## cubic CeO$_{2}$, Cr$_{i}$ center, with chemical potentials relative to the elements of 0 eV for Cr
r2SCAN with HSE06 band edges results
remark: a lower state may be missing; not checked against measurements
defect formation energy ΔH$_{D}$,q (q = +3, E$_{F}$ = E$_{V}$): -6.30 eV
defect formation energy ΔH$_{D}$,q (q = +2, E$_{F}$ = E$_{V}$): -3.93 eV
defect formation enthalpy with the Fermi energy at midgap: -0.86 eV

## monoclinic HfO$_{2}$ in P2$_{1}$/c, N$_{O}$ center, on the 4e site with 3 Hf + 1 O neighbours at a mean 2.19 Å, with the pure elements as reservoirs
hybrid DFT (HSE06) results
remark: an unsure finite-size correction; not checked against measurements
defect formation energy ΔH$_{D}$,q (q = +5, E$_{F}$ = E$_{V}$): -0.65 eV

## zinc-blende ZnSe in F-43m, Br on Se's site, in the growth that favours it most, with chemical potentials relative to the elements of -1.57 eV for Br and -1.7 eV for Se
r2SCAN with HSE06 band edges + a hydrogenic model with r2SCAN's band mass results
remark: not checked against measurements
defect formation energy ΔH$_{D}$,q (q = 0, E$_{F}$ = E$_{V}$): 1.34 eV

## w-AlN, Pb$_{Al}$ center, in the growth that favours it most, with chemical potentials relative to the elements of 0 eV for Pb and -2.23 eV for Al
r2SCAN with HSE06 band edges results
remark: not checked against measurements
defect formation energy ΔH$_{D}$,q (q = +1, E$_{F}$ = E$_{V}$): 1.57 eV
defect formation energy ΔH$_{D}$,q (q = 0, E$_{F}$ = E$_{V}$): 4.98 eV
defect formation energy ΔH$_{D}$,q (q = -1, E$_{F}$ = E$_{V}$): 8.70 eV
defect formation energy ΔH$_{D}$,q (q = -2, E$_{F}$ = E$_{V}$): 14.68 eV
defect formation energy ΔH$_{D}$,q (q = -3, E$_{F}$ = E$_{V}$): 20.84 eV
defect formation enthalpy with the Fermi energy at midgap: 4.37 eV

## h-BN, Zn incorporated on the B sublattice, optimal growth conditions for doping, Zn at 0 eV and B at -1.77 eV on a chemical-potential scale where the pure elements are 0
r2SCAN+rVV10 with HSE06 band edges results
remark: not converged with the cell's size; an unsure finite-size correction; not checked against measurements
defect formation energy ΔH$_{D}$,q (q = -3, E$_{F}$ = E$_{V}$): 18.67 eV

## Zn$_{4}$SeS$_{3}$ in P-43m, Sb$_{Se}$ center, an ordered alloy, with the pure elements as reservoirs
hybrid DFT (HSE06) results
remark: an unsure finite-size correction; not checked against measurements
defect formation energy ΔH$_{D}$,q (q = +5, E$_{F}$ = E$_{V}$): 2.10 eV

## zinc-blende GeSi in F-43m, vanadium substituting for Ge, in the growth that favours it most, with chemical potentials relative to the elements of -1.39 eV for V and 0 eV for Ge
r2SCAN with HSE06 band edges results
remark: not checked against measurements
defect formation energy ΔH$_{D}$,q (q = 0, E$_{F}$ = E$_{V}$): 3.92 eV
defect formation energy ΔH$_{D}$,q (q = -1, E$_{F}$ = E$_{V}$): 4.04 eV
defect formation energy ΔH$_{D}$,q (q = -2, E$_{F}$ = E$_{V}$): 5.57 eV
defect formation enthalpy with the Fermi energy at midgap: 3.49 eV

## HfZrO4 in Cmmm, Si on O's site, on the 4g site with 1 Hf + 2 Zr neighbours at a mean 2.10 Å, in the growth that favours it most, with chemical potentials relative to the elements of -0.02 eV for Si and -4.64 eV for O
r2SCAN with HSE06 band edges results
remark: the host itself is unstable; the chemical potentials are unsure; an unsure finite-size correction; not checked against measurements
defect formation energy ΔH$_{D}$,q (q = +5, E$_{F}$ = E$_{V}$): -13.38 eV